Rb6OTe2 [P-3m1]; r2SCAN+rVV10; volume per atom 36.1 Å^3/atom
Ba3TeO6 [C2/c, monoclinic]; r2SCAN; net magnetization 0.00 μB/atom
alpha-BeH2 [Ibam, orthorhombic]; r2SCAN; net magnetization 0.00 μB/atom
LiVO3 (lithium vanadium oxide) [R3c, rhombohedral]; at 0 K, r2SCAN+rVV10; maximum clamped Pockels coefficient r^S 19.52 pm/V; maximum clamped electro-optic figure of merit n³r 237.8 pm/V; best-direction ratio of clamped n³r to the dielectric constant along the field 15.86 pm/V